DFT (PBEsol) predicts that Ag1 Au1 Ba1 Se4 Si1 (C2) has a ΔE_f of -0.74 eV atom⁻¹.
DFT-LDA predicts that Y2ZrScP2 (Immm) has a density of electronic states g(E) within roughly 0.2 eV on either side of the Fermi level of 1.034 states/eV per atom.
PET-OMAD-S (machine-learned potential) predicts that hafnium platinum silicide (HfPtSi) (Pnma) has a ΔE_f of -1.17 eV atom⁻¹.
optB88-vdW gives B1 C1 La4 Pd2 Zn2 (I4/mmm) (uniaxial strain ∥ [100]: +2.4%, transverse dimensions constant) a density of electronic states g(E) within roughly 0.2 eV on either side of the Fermi level of 0.690 states/eV per atom.
r2SCAN meta-GGA gives Mg3Pt2Ag (P4/mmm) an intrinsic resistivity at 300 K of 4.5 uOhm cm.
DFT-LDA predicts that Cd2 Mg2 S1 Se3 (P3m1) has a bulk modulus of 56 GPa.
WC gives FeInAl2 intermetallic (I4/mmm) a net magnetic moment μ of 0.00 μB per atom.
optB88-vdW predicts that B1 indium(III) nitride (under biaxial strain of -2.4% in the (110) plane, other dimensions fixed) has a lowest Γ-point phonon frequency excluding acoustic modes (imaginary reported as negative) of 270.2 1/cm.
r2SCAN-L gives barium palladium copper phosphide (Ba2PdCuP2) (P-6m2) a ΔE_f of -0.95 eV atom⁻¹.
r2SCAN meta-GGA gives scandium cobalt nickel boride (Sc2Co5NiB4) (Cmmm) a ΔE_f of -0.49 eV atom⁻¹.
r2SCAN meta-GGA predicts that molybdenum tungsten sulfide (MoWS6) (P4/n) (remark: doubtful: it relaxed to a cell whose proportions differ from the given one's by over 8%) has a ΔE_f of -0.46 eV atom⁻¹.
r2SCAN meta-GGA gives cesium beryllium arsenide (CsBe4As3) (P4/mmm) a lowest Γ-point phonon frequency excluding acoustic modes (imaginary reported as negative) of 63.38 1/cm, a directionally averaged lattice thermal conductivity κ_L at 300 K of 5.333 W/(m K), a 300 K lattice thermal conductivity (LTC) transverse to the c axis of 6.988 W/(m K), a c-axis phonon thermal conductivity κ_ph at T = 300 K of 2.023 W/(m K) and a directionally averaged lattice thermal conductivity at 300 K without isotope scattering of 5.333 W/(m K).